## Al2In3AsSb4 in No. 160, -2% (10-10) biaxial strain
GGA-PBEsol results
remark: without LO-TO splitting
top optical phonon: 356 cm-1

## GaAlTe3 in No. 9, -1% (100) biaxial strain
GGA-PBEsol results
remark: without LO-TO splitting
top optical phonon: 334 cm-1

## WTiC in No. 8
GGA-PBEsol results
remark: without LO-TO splitting
top optical phonon: 766 cm-1

## BaSrPF in P4/nmm
PET-MAD-S 1.6 (machine-learned potential) results
remark: without LO-TO splitting
top optical phonon: 259 cm-1